compound  space group  theory  remark  mixing energy relative to Ca3SiO and Ca3SnO in the Pnma structure [meV per atom]
Ca12SnSi3O4  Pm  DFT-PBEsol  doubtful: the cell and its end members may not have kept one structure  3.629
Ca6SnSiO2  I4/mmm  PBE0  doubtful: it includes the strain energy of another functional's geometry  11.53